Task: estimate the WC result for the (10-10) surface of trigonal Ta3W4Mo2 [#164] (film thickness 7.8 Å).
Answer: density of states N(E) averaged over approximately E_F ± 0.2 eV 0.936 states/eV per atom